At the r2SCAN with HSE06's shift level, non-crystalline Ge34Se66 (remark: a learned potential made the glass; this method failed a lab check: Tauc gap, between like materials) shows a computed Tauc-plot optical bandgap of 1.41 eV. At the r²SCAN level, non-crystalline Hf0.52Si0.28Nb0.2O2.1 (remark: a learned potential made the glass) shows a total dielectric constant (electronic + ionic) of 12.3. According to r2SCAN+rVV10, amorphous Si74H26 at 2.272 g/cm³ (remark: a learned potential made the glass) has an E of 96.9 GPa, a ⟨CN⟩ of 4.02, an avg. bond length of 2.321 Å, an energy of formation ΔE_f of 0.233 eV/atom and a hydrostatic stress (compression positive) of 5.2 GPa. According to r2SCAN+rVV10, non-crystalline Si0.95K0.05O1.925 (remark: a learned potential made the glass) has a mass density of 2.210 g/cm^3, an E of 61.2 GPa, a ⟨CN_cation⟩ of 4.14, an avg. bond length of 1.727 Å and an energy of formation ΔE_f of -2.96 eV/atom. According to r²SCAN, non-crystalline Si0.68Mg0.26B0.06OxNy (N/(N+O) = 0.45) (remark: a learned potential made the glass) has a total dielectric constant (electronic + ionic) of 7.34. According to r2SCAN with HSE06's shift, non-crystalline As44Sb17Se30Si9 (remark: a learned potential made the glass; this method failed a lab check: Tauc gap, between like materials) has a computed Tauc-plot optical bandgap of 0.925 eV. According to r²SCAN, non-crystalline Si0.64H0.36 (ρ = 1.860 g/cm³) (remark: a learned potential made the glass) has a total dielectric constant (electronic + ionic) of 9.68. At the r2SCAN+rVV10 level, non-crystalline Al0.61Zr0.31Hf0.08O1.695 (remark: a learned potential made the glass) shows a mass density of 4.662 g/cm^3, an E of 145 GPa, a ⟨CN_cation⟩ of 5.36, an avg. bond length of 1.961 Å and an energy of formation ΔE_f of -3.41 eV/atom. According to r2SCAN with HSE06's shift, non-crystalline Se88Si12 (remark: a learned potential made the glass; this method failed a lab check: Tauc gap, between like materials) has a computed Tauc-plot optical bandgap of 1.47 eV. According to r2SCAN+rVV10, non-crystalline Si0.52B0.28Ge0.1Mg0.1O1.76 (remark: a learned potential made the glass) has a mass density of 2.327 g/cm^3, an E of 50.6 GPa, a ⟨CN_cation⟩ of 3.79, an avg. bond length of 1.628 Å and an energy of formation ΔE_f of -2.70 eV/atom. At the r2SCAN+rVV10 level, non-crystalline Hf0.38La0.36Zr0.26O1.82 (remark: a learned potential made the glass) shows a mass density of 7.054 g/cm^3, an E of 105 GPa, a ⟨CN_cation⟩ of 6.49, an avg. bond length of 2.262 Å and an energy of formation ΔE_f of -3.74 eV/atom. According to r²SCAN, amorphous Ge28Ga17Se55 (remark: a learned potential made the glass) has a total dielectric constant (electronic + ionic) of 16.5.